formula  symmetry  case  theory  density of states within about 0.4 eV of the Fermi level [states/eV per atom]
TaSnS3Se  P3m1  Pb incorporated on the Sn sublattice (PbSn), substituted fraction x = 1/4  vdW-DF2  0.405